Calculated properties

According to RPBE on r2SCAN geometries, substitutional In on the Ru site in amorphous Ru50Ti50 (averaged over sites) (remark: not checked against measurements; a learned potential made the glass; sites were chosen for an easy hop of the host's atom) has a binding energy to a neighboring Ru vacancy (positive = attractive) of 0.17 eV.
At the r2SCAN level, substitutional Au on the Ru site in amorphous Ru80P20 (averaged over sites) (remark: not checked against measurements; a learned potential made the glass; sites were chosen for an easy hop of the host's atom) shows a binding energy to a neighboring Ru vacancy (positive = attractive) of 0.43 eV and an energy barrier for hopping into an adjacent Ru vacancy of 0.64 eV.
At the r2SCAN level, substitutional Nb on the Ru site in amorphous Ru72B28 (averaged over sites) (remark: not checked against measurements; a learned potential made the glass; some hops differ from the host atom's; only 2 sites gave a value; sites were chosen for an easy hop of the host's atom) shows a binding energy to a neighboring Ru vacancy (positive = attractive) of 0.27 eV.